crystal  space group  system  functional  density of states within about 0.4 eV of the Fermi level [states/eV per atom]
TaTi2C2Si  P-6m2  tungsten dopant on a titanium site (WTi) (6-fold site), x_W = 25%  LAK  0.377
Si2CGe  Pmm2  indium dopant on a silicon site (InSi) (next to 2 C), 1 in every 16 substituted  DFT (PBE)  0.159
Ti3CN2  C2/c  -  DFT (PBEsol)  0.335
PdAu2In3  Cmmm  -  DFT (PBEsol)  0.368